We ran rev-vdW-DF2 on RhH(PF3)2 adsorbed on Si-terminated MnP-type RhSi(011) (axes b < a < c) and found that its d(Rh_ads–Si_surf), shortest is 2.33 angstrom, its shortest rhodium-rhodium bond from adsorbate to surface is 2.79 angstrom, its d(H_ads–Si_surf), shortest is 1.68 angstrom, its maximum Rh-P bond length within the adsorbate is 2.20 angstrom, its maximum F-P bond length within the adsorbate is 1.59 angstrom and its internal Rh-H bond length of the adsorbate is 1.79 angstrom.